First-principles data

Q: What does PET-MAD-S 1.6 (machine-learned potential) give for a neutral vacancy on the Hf sublattice in HfSe2Te2Zr (space group No. 156) (24-atom cell, chemical potentials of the pure elements) (remark: doubtful: it includes the strain energy of another functional's geometry)?
A: The formation energy is 5.29 eV.

Task: estimate the MACE-MPA-0 (machine-learned potential) result for a neutral O vacancy (4-fold site) in SrIrO3 (space group Cmcm) (30-atom cell, from the pure elements).
Answer: formation energy 3.74 eV

Q: What does AM05 give for a neutral Sb vacancy in CuAl2-type CrSb2 (space group I4/mcm) (24-atom cell, Cr-rich) (remark: doubtful: it includes the strain energy of another functional's geometry)?
A: The formation energy is 1.71 eV.

Q: What does SevenNet-0 (machine-learned potential) give for a neutral vacancy on the Cl sublattice (site 3 of 3) in ordered K0.2Na0.8Cl (space group No. 71) (30-atom cell, chemical potentials of the pure elements)?
A: The formation energy is 2.64 eV.

Task: estimate the GGA-PBE result for a neutral Ge vacancy (site 1 of 2) in HfGe2SiO8 (space group P2) (24-atom cell, from the pure elements) (remark: doubtful).
Answer: formation energy 9.99 eV

Task: estimate the SevenNet-0 (machine-learned potential) result for a neutral vacancy on the O sublattice (site 6 of 6) in BaO8PbS2 (space group No. 26) (24-atom cell, chemical potentials of the pure elements).
Answer: formation energy 2.74 eV

Task: estimate the GGA-PBEsol result for a neutral vacancy on the Ti sublattice in HfNTi (space group No. 65) (24-atom cell, chemical potentials of the pure elements).
Answer: formation energy 3.73 eV

Task: estimate the LDA result for a neutral vacancy on the Ru sublattice in NRuW (space group No. 129) (24-atom cell, chemical potentials of the pure elements) (remark: doubtful: it includes the strain energy of another functional's geometry).
Answer: formation energy 2.13 eV

Q: What does GGA-PBEsol give for a neutral vacancy on the Ti sublattice (site 1 of 3) in Si4TaTi3 (space group No. 47) (32-atom cell, chemical potentials of the pure elements)?
A: The formation energy is 1.88 eV.

Q: What does PET-OMat-S (machine-learned potential) give for a neutral vacancy on the W sublattice in CMoSiW (space group No. 156) (36-atom cell, chemical potentials of the pure elements)?
A: The formation energy is 2.32 eV.

Q: What does PW91 give for a neutral vacancy on the Al sublattice (next to 8 Al, 1 Nb and 3 Ti) in Al6NbTi (space group No. 12) (24-atom cell, chemical potentials of the pure elements) (remark: doubtful: it includes the strain energy of another functional's geometry)?
A: The formation energy is 2.56 eV.

Task: estimate the PBE+D3(BJ) result for a neutral vacancy on the Ca sublattice in Ca2FN (space group No. 166) (28-atom cell, chemical potentials of the pure elements) (remark: doubtful: it includes the strain energy of another functional's geometry).
Answer: formation energy 4.93 eV

Task: estimate the PET-OMat-S (machine-learned potential) result for a neutral C-on-Si antisite in MoSiC2 (space group P63mc) (32-atom cell, from the pure elements).
Answer: formation energy 3.17 eV

Task: estimate the LDA result for a neutral Ga-on-In antisite in CuPt-ordered InGaP2 (space group R3m) (28-atom cell, from the pure elements) (remark: doubtful: it includes the strain energy of another functional's geometry).
Answer: formation energy -0.42 eV

Q: What does GGA-PBEsol give for a neutral vacancy on the Zn sublattice in chalcopyrite As2GeZn (32-atom cell, chemical potentials of the pure elements)?
A: The formation energy is 1.93 eV.

Q: What does SevenNet-l3i5 (machine-learned potential) give for a neutral As interstitial in ordered AlAs0.5Sb0.5 (space group No. 156) (36-atom cell, chemical potentials of the pure elements)?
A: The formation energy is 1.50 eV.

Task: estimate the r²SCAN result for neutral antisite Si on the C sublattice in CSi7 (space group No. 1) (biaxial strain: -0.75%, strain plane: (001) in the ordered crystal's basis, cell size: 32 atoms, C-rich chemical potentials) (remark: doubtful: it includes the strain energy of another functional's geometry).
Answer: formation energy -0.85 eV

Task: estimate the GGA-PBE result for a neutral Zr vacancy (next to 2 C and 4 N) in Zr2CN (space group P4/mmm) (32-atom cell, from the pure elements) (remark: doubtful: it includes the strain energy of another functional's geometry).
Answer: formation energy 5.07 eV

Task: estimate the GGA-PBEsol result for neutral antisite Hf on the Nb sublattice (site 1 of 3) in HfN6Nb3Zr2 (space group No. 6) (24-atom cell, chemical potentials of the pure elements).
Answer: formation energy -1.21 eV

Q: What does GGA-PBE give for a neutral Pd vacancy in PdTe2 (space group Pa-3) (24-atom cell, Te-rich) (remark: doubtful: it includes the strain energy of another functional's geometry)?
A: The formation energy is 0.19 eV.

Task: estimate the PET-OMat-S (machine-learned potential) result for a neutral vacancy on the Ge sublattice (site 5 of 8) in ordered Sn0.1875Si0.3125Ge0.5 (space group No. 1) (32-atom cell, chemical potentials of the pure elements).
Answer: formation energy 2.21 eV

Task: estimate the PET-MAD-S 1.6 (machine-learned potential) result for a neutral interstitial Xe atom in Al2GaScSe6 (space group No. 146) (40-atom cell, chemical potentials of the pure elements).
Answer: formation energy 5.28 eV

Q: What does MACE-MPA-0+D3(BJ) (machine-learned potential) give for a neutral K vacancy (site 2 of 3) in K6Si2O7 (space group P21/c) (30-atom cell, from the pure elements)?
A: The formation energy is 2.22 eV.

Q: What does r²SCAN give for a neutral S interstitial in MoReS2Se2 (space group No. 1) (24-atom cell, chemical potentials of the pure elements) (remark: doubtful: it includes the strain energy of another functional's geometry)?
A: The formation energy is 3.30 eV.

Q: What does GGA-PBEsol give for neutral antisite Cd on the As sublattice (8-fold site) in As3Cd4Rb (space group No. 166) (32-atom cell, chemical potentials of the pure elements)?
A: The formation energy is 0.78 eV.

Q: What does GGA-PBE give for a neutral vacancy on the O sublattice (next to 1 Sc, 1 Ta and 1 Y) in O8ScTa2Y (space group No. 3) (24-atom cell, chemical potentials of the pure elements) (remark: doubtful: it includes the strain energy of another functional's geometry)?
A: The formation energy is 6.50 eV.

Q: What does r2SCAN+rVV10 give for a neutral vacancy on the Mo sublattice (site 2 of 4) in ordered MoSe1.75Te0.25 (space group No. 6) (24-atom cell, chemical potentials of the pure elements) (remark: doubtful: it includes the strain energy of another functional's geometry)?
A: The formation energy is 4.85 eV.

Task: estimate the r²SCAN result for a neutral Pt vacancy in ThPt2Si2 (space group Immm) (under -1.2% of biaxial strain in the (100) plane, 25-atom cell, from the pure elements) (remark: doubtful: it includes the strain energy of another functional's geometry).
Answer: formation energy 1.26 eV

Q: What does GGA-PBEsol give for neutral antisite Fe on the Ru sublattice in Fe7Ru (space group No. 229) (Ru-rich limit, 32-atom supercell)?
A: The formation energy is -0.66 eV.

Q: What does AM05 give for a neutral Si vacancy (site 5 of 7) in Sn4GeSi7 (space group Pm) (24-atom cell, from the pure elements) (remark: doubtful: it includes the strain energy of another functional's geometry)?
A: The formation energy is 1.60 eV.

Task: estimate the PBE+D3 result for a neutral Ga vacancy in a sheet of InGaS2 (36-atom cell, from the pure elements) (remark: doubtful: it includes the strain energy of another functional's geometry).
Answer: formation energy 2.58 eV

Task: estimate the GGA-PBE result for neutral antisite In on the Al sublattice in AlGaIn2O6 (space group No. 146) (40-atom cell, chemical potentials of the pure elements) (remark: doubtful).
Answer: formation energy 4.11 eV